[PBEsol ΔSCF on r²SCAN+rVV10 geometries] anatase TiO2(001) hydroxylated to 4.7 terminal OH groups/nm², Ti atom (in C11H18OTi; bonded to O and 5 C, and to 2 O of the surface) of the adsorbed product of the step O-H* + O-Ti(C5Me5)(OMe)2* → (O)2Ti(C5Me5)(OMe)* + MeOH (earlier: Ti(C5Me5)(OMe)3 binds at O-H and loses OMe as MeOH), θ = 0.78 nm⁻² (remark: its lab check passed, but had no case like this; the real surface's full reconstruction is left out; its calibration, in a metal, may not carry over; the product may have lower forms; less sure for a transition metal in a compound): Ti 2p3/2 binding energy (referenced to the vacuum level of the adsorbate-free surface, calibrated to one measured line) = 461.96 eV
[ωB97X-D3(BJ)] transition state of the gas-phase ligand exchange SiH2(CH3)(N(CH3)2) + SiH4 → SiH3N(CH3)2 + SiH3CH3, S = 0 pathway: abs(ν_imag) = 482 cm^-1, silicon–silicon distance for the additional bond joining the two reactants = 2.58 Å, Mayer bond order of the additional Si–Si bond between the two reactants = 0.31, net charge of the first reactant fragment from Hirshfeld population analysis = 0.07 e
[DFT (r2SCAN)] polar orthorhombic (Pca21) Hf0.75Zr0.25O2 with Sr on 3.12% of the cation sites and compensating vacancies on 1.56% of the O sites, stress-free, one quasi-random Hf23Zr8SrO63 cell, uniform polarization reversal with the polar and spacer layers swapping roles (remark: not checked against measurements): energy of the switched state referenced to the as-built state, dopants staying on the same sites = 19.5 meV per formula unit, spontaneous polarization P_s (half the switched charge along c) = 47.1 μC cm⁻²
[transition-state theory with Eckart tunneling on ωB97M-V//ωB97X-D3(BJ)] gas-phase reaction of NbBr5 with (CH3)2NNH2 to form Nb(CH3N(CH3)NH)Br4 by proton transfer and HBr elimination (remark: this method missed its lab check on rates; overstated, as the saddle lies below the reactants): decadic logarithm of the reaction rate constant in cm³ per molecule per second at 100 °C in the high-pressure limit = -13.8, decadic logarithm of the reaction rate constant in cm³ per molecule per second at 200 °C in the high-pressure limit = -14.2, decadic logarithm of the reaction rate constant in cm³ per molecule per second at 300 °C in the high-pressure limit = -14.4, decadic logarithm of the reaction rate constant in cm³ per molecule per second at 400 °C in the high-pressure limit = -14.5